Simulation summary

InAsS3, neutral S vacancy (next to 1 As and 2 In) in a sheet, 20-atom cell by DFT-HSE06 (remark: doubtful) → conduction band minimum below the vacuum level 4.40 eV
InAl₄P₂As₃(100) surface [Imm2], 8.0 Å thin film by DFT-r2SCAN → conduction band minimum below the vacuum level 4.11 eV
NiAsO4 [I41md], (110) surface, 13.2 Å film by DFT-HSE06 → conduction band minimum below the vacuum level 7.34 eV
Zr₃TiS₈, V_S⁰ defect (next to 1 Ti and 2 Zr) in a sheet, calculated in a cell of 36 atoms by r²SCAN+D3(BJ)-ATM → conduction band minimum below the vacuum level 5.26 eV
Pb3S2I2, (110) film, about 12 Å thick (on the ordered crystal's own axes), with Sn for the outermost Pb by SCAN+rVV10 → conduction band minimum below the vacuum level 3.76 eV
MgCu2Se2, (11-20) film, about 8 Å thick (on the ordered crystal's own axes) by DFT-r2SCAN → conduction band minimum below the vacuum level 3.87 eV
K₃OBr(100) surface [P4/mbm], 18.2 Å thin film by r²SCAN+D3(BJ)-ATM → conduction band minimum below the vacuum level 0.61 eV
KO₃I(010) surface [P2₁/m], 12.7 Å thin film by vdW-DF2 → conduction band minimum below the vacuum level 2.94 eV
CdO(110) surface [I4/m], 12.8 Å thin film by DFT-PBEsol → conduction band minimum below the vacuum level 5.03 eV
Tl₂Se₅, (010) slab, ~12 Å thick, outermost Se replaced by Te by DFT-r2SCAN → conduction band minimum below the vacuum level 4.29 eV
Hf₂CN₄(11-20) surface [P-3m1], 7.0 Å thin film by DFT-HSE06 → conduction band minimum below the vacuum level 2.56 eV
Rb₂PdH₄(100) surface [P4₂/mnm], 11.6 Å thin film by DFT-HSE06 → conduction band minimum below the vacuum level 1.11 eV
KScSe₂, (11-20) slab, roughly 14 angstroms thick, using the ordered phase's crystallographic axes by HSE12 → conduction band minimum below the vacuum level 2.37 eV
HfP2O6F2 [P-3m1], sheet, 3 layers by r²SCAN+D3(BJ) → conduction band minimum below the vacuum level 2.79 eV
half-Heusler NbCoGe(110) surface, 18.0 Å thin film by DFT-HSE06 → conduction band minimum below the vacuum level 4.03 eV
GaTaO₄(110) surface [I4₁md], 11.6 Å thin film by DFT-PBEsol → conduction band minimum below the vacuum level 5.32 eV
Tl2HgBr4 [C2/m], (001) surface, 14.8 Å film by DFT-PBEsol → conduction band minimum below the vacuum level 3.75 eV
CuNiSbS₃(010) surface [P2₁2₁2₁], 11.1 Å thin film by DFT-r2SCAN → conduction band minimum below the vacuum level 5.03 eV
CdZn4S5 [Imm2], (100) surface, 5.8 Å film by DFT-PBEsol → conduction band minimum below the vacuum level 3.72 eV
AsSe₂ [C2/m], 2D sheet, 2-layer by r²SCAN+rVV10 → conduction band minimum below the vacuum level 4.27 eV
Mg₂MnI₆ [P-31m], 2D sheet, 1 ML by HISS → conduction band minimum below the vacuum level 2.59 eV
GeO, 2D sheet by LAK → conduction band minimum below the vacuum level 2.69 eV
MgZn₃SSe₃(010) surface [Cm], 8.0 Å thin film by DFT-PBEsol → conduction band minimum below the vacuum level 3.65 eV
Fr₂SnI₄(100) surface [I4/mmm], 12.3 Å thin film by DFT-r2SCAN → conduction band minimum below the vacuum level 3.25 eV